When diffusion of interstitial nitrogen in CuAl2 [#140] is calculated with DFT (r2SCAN) (remark: not checked against measurements), the migration energy Em along [001] excluding zero-point energy is 1.78 eV and the ZPE-corrected diffusion barrier along [001] is 1.75 eV.

When gaseous ZnO (name: zinc monoxide) is calculated with r2SCAN-D4//ωB97X-D3(BJ) (remark: not checked against measurements; the neutral has a lower form), the IP_ad is 9.08 eV and the EA_vert is 2.29 eV.

When bis(ethylcyclopentadienyl)ruthenium adsorbed on a full inhibitor layer of acetylacetone (enol) (bound by Hacac → C5H7O2* + ½ H2; 3.3 per nm²), less one molecule per cell, on bare Mo(110) surface (1.54 nm² cell) is calculated with rev-vdW-DF2//r2SCAN+rVV10 (remark: not checked against measurements), the energy change on adsorption of the intact molecule (negative if bound) is -0.73 eV.

We ran r2SCAN on HSE06 geometries on an aluminum–nitrogen defect pair (AlHf–NO) in monoclinic HfO2 [#14] (charge -1, spin 1/2, on the O site with 3 Hf at a mean 2.08 Å, about C1 symmetry, nucleus: O with 1 Al at 1.85 Å and 2 Hf at 2.02 to 2.12 Å, 2.73 Å from the atom with the most spin) (remark: this charge is never the stable one; in a test radical the isotropic part was over 25% off the all-electron value) and found that its ¹⁷O A_iso is -7.51 MHz and its oxygen-17 anisotropic hyperfine constant b, defined by A∥ = a + 2b is -3.33 MHz.

When interstitially incorporated H close to where the HfO2/SiO2 stack meets a strained Si0.75Ge0.25(001) layer pseudomorphic to Si (0.7 Å into the amorphous SiO2 from interface 4, the lower (001) face of Si0.75Ge0.25 against SiO2, bonded to 1 O at charge +1, bonded to 1 Si at charge -1) is calculated with hybrid DFT (HSE06) (remark: one site in one model; one charge is only metastable; the defect moves or rebonds away from this site; its depth differs with its charge; this method missed its lab check), the Et − Ev (+1/0), Si0.75Ge0.25 is 1.19 eV, the trap depth below the Si0.75Ge0.25 conduction band edge, +1/0 transition is -0.28 eV, the +1/0 CTL referenced to the VBM of amorphous HfO2 is 4.70 eV, the trap level (+1/0) below EC of a-HfO2 is 0.86 eV, the +1/0 CTL referenced to the VBM of amorphous SiO2 is 5.28 eV and the trap level (+1/0) below EC of a-SiO2 is 2.19 eV.

We ran DFT (r2SCAN) on hydrogen in an interstitial position (H_i) in HfSiO4 [#141] (charge +1) and found that its Q_O (Bader, single atom at r = 3.4 Å from the defect centre) is -1.49 e and its Q_O (Bader, single atom at r = 4.3 Å from the defect centre) is -1.46 e.

We ran DFT-PBEsol on the fcc Ir grain boundary (Σ21, symmetric tilt, plane (4-21), rotation axis [11-2]) (remark: not checked against measurements) and found that its work of separation, W_sep is 4.92 J/m².

We ran DFT-PBEsol on O at the (21-31) twin boundary in hcp Ru (one solute atom per 0.93 nm²) (remark: only its sign in r2SCAN was checked against measurements) and found that its Rice-Wang strengthening energy per solute atom (positive = strengthening, negative = embrittling), solute left at its as-cleaved site is -2.38 eV.

When an In atom (bonded to 6 O; to 5 O without the defect; 3.75 Å from the defect) at an O vacancy (charge 0; the missing O was bonded to 3 In; nearest metals In at 1.3 Å, In at 2.2 Å, In at 3.0 Å, Zn at 3.3 Å and In at 3.3 Å) in amorphous In-Ga-Zn oxide (In:Ga:Zn = 5:1:6) is calculated with HSE06 on r2SCAN geometries (remark: such values missed their lab check, which had only other elements; a learned potential made the glass; includes a lasting rearrangement of the glass), the indium-115 quadrupolar coupling C_Q is 207 MHz.

When an isolated pair of neutral Zn and Hg atoms (lowest electronic state found, head-on collision, by centre-of-mass energy) is calculated with scalar-relativistic LDA (remark: not checked against measurements), the r_min at 1 eV is 2.128 angstrom, the r_min at 3 eV is 1.927 angstrom, the r_min at 10 eV is 1.671 angstrom, the r_min at 30 eV is 1.424 angstrom, the r_min at 100 eV is 1.151 angstrom and the r_min at 300 eV is 0.906 angstrom.

We ran DFT (r2SCAN) on an interstitial O2 molecule in amorphous In-Ga-Zn oxide (In:Ga:Zn = 1:3:6) (at a site beside a void where it rests at charge 0 as a triplet O2 molecule, with O bonded to Zn at 2.43 Å, and O bonded to no metal) (remark: a learned potential made the glass; not checked against measurements, and a related check on crystals missed; one site in one model) and found that its (0/-2) defect level below the bottom of the conduction band is 0.34 eV, its (0/-1) defect level below the bottom of the conduction band is 0.64 eV and its (-1/-2) defect level below the bottom of the conduction band is 0.04 eV.

When La- and Ta-codoped o-Hf0.5Zr0.5O2 (Pca2₁), La at 12.5% and Ta at 12.5% of the cation sublattice (stress-free, one quasi-random Hf12Zr12La4Ta4O64 cell) is calculated with r2SCAN+rVV10 (remark: the polar phase is strongly distorted), the density is 8.138 g cm⁻³ and the effective polar phonon frequency is 223 cm⁻¹.